Simulation summary

Q: What does PBEsol give for the (11-20) ordered Ta0.5Nb0.5N surface (P-6m2) (d_slab = 7.3 Å)?
A: The density of states within about 0.2 eV of the Fermi level is 0.512 states/eV per atom.

Task: estimate the rev-vdW-DF2 result for rock-salt TiN (Fm-3m).
Answer: density of states within about 0.2 eV of the Fermi level 0.421 states/eV per atom and mean Fermi velocity 7.048 10⁵ m/s

Task: estimate the r²SCAN result for VTi2N3 (I4/mmm).
Answer: density of states within about 0.2 eV of the Fermi level 0.519 states/eV per atom

Task: estimate the WC result for the (001) rutile-type RuO2 surface (d_slab = 7.7 Å).
Answer: density of states within about 0.2 eV of the Fermi level 0.486 states/eV per atom

Task: estimate the PBEsol result for Mo2W (Fmmm).
Answer: density of states within about 0.2 eV of the Fermi level 0.569 states/eV per atom and mean Fermi velocity 7.372 10⁵ m/s

Task: estimate the PBE result for a slab cut parallel to the (110) plane of Al2CoIr (ca. 8 Å thick, outermost aluminum exchanged for germanium).
Answer: density of states within about 0.2 eV of the Fermi level 0.523 states/eV per atom

Q: What does PBEsol give for PdNi2 (C2/c)?
A: The density of states within about 0.2 eV of the Fermi level is 1.620 states/eV per atom, the spin polarisation near the Fermi level is -79.33 % and the largest spin moment on one atom is 0.724 μB.

Task: estimate the LDA result for the (10-10) δ-SnAu surface (P63/mmc) (d_slab = 11.3 Å).
Answer: density of states within about 0.2 eV of the Fermi level 0.509 states/eV per atom

Q: What does r²SCAN give for the (001) B1 ZrN surface (d_slab = 6.8 Å)?
A: The density of states within about 0.2 eV of the Fermi level is 0.313 states/eV per atom.

Q: What does PBE give for the (010) TiSi surface (Cmmm) (d_slab = 16.4 Å)?
A: The density of states within about 0.2 eV of the Fermi level is 0.648 states/eV per atom.

Task: estimate the PBEsol result for the (001) TiTa2C3 surface (I4/mmm) (d_slab = 13.2 Å).
Answer: density of states within about 0.2 eV of the Fermi level 0.324 states/eV per atom

Task: estimate the PBEsol result for TaGeSi (P3212).
Answer: density of states within about 0.2 eV of the Fermi level 0.386 states/eV per atom

Task: estimate the LDA result for the (11-20) Al2NP surface (R-3m) (d_slab = 6.3 Å).
Answer: density of states within about 0.2 eV of the Fermi level 0.146 states/eV per atom

Task: estimate the BLYP result for the (101) NiCoSi4 surface (P4/mmm) (d_slab = 9.2 Å).
Answer: density of states within about 0.2 eV of the Fermi level 0.220 states/eV per atom

Q: What does PBE give for the (010) Mo2WTaSi8 surface (Cmm2) (d_slab = 3.9 Å)?
A: The density of states within about 0.2 eV of the Fermi level is 1.108 states/eV per atom.

Q: What does LDA give for the (11-20) surface of TaPbS2 (P63/mmc) (6.6 Å film) (remark: doubtful)?
A: The density of states within about 0.2 eV of the Fermi level is 0.295 states/eV per atom.

Task: estimate the LDA result for LaRhGe3 (I4mm).
Answer: density of states within about 0.2 eV of the Fermi level 0.340 states/eV per atom

Task: estimate the r2SCAN+D3(BJ) result for a (100) slab of umangite (Cu3Se2) (d_slab = 6.2 Å).
Answer: density of states within about 0.2 eV of the Fermi level 0.679 states/eV per atom

Task: estimate the RPBE+D3 result for the (001) Al4Cu surface (Immm) (d_slab = 7.0 Å).
Answer: density of states within about 0.2 eV of the Fermi level 0.429 states/eV per atom

Task: estimate the PBEsol result for the (100) InAu3 surface (Pmmn) (d_slab = 9.4 Å).
Answer: density of states within about 0.2 eV of the Fermi level 0.410 states/eV per atom

Task: estimate the PBE result for the (001) CrTi2Si6 surface (C222) (d_slab = 19.3 Å) (remark: doubtful).
Answer: density of states within about 0.2 eV of the Fermi level 0.582 states/eV per atom

Task: estimate the LDA result for a sheet of Ni2P2As3F3 (Cm) (2 layers) (remark: doubtful).
Answer: density of states within about 0.2 eV of the Fermi level 0.235 states/eV per atom

Q: What does WC give for VTaC2 (P4/mmm)?
A: The density of states within about 0.2 eV of the Fermi level is 0.499 states/eV per atom and the mean Fermi velocity is 5.207 10⁵ m/s.

Task: estimate the WC result for Fe (Fm-3m).
Answer: density of states within about 0.2 eV of the Fermi level 1.607 states/eV per atom and mean Fermi velocity 3.769 10⁵ m/s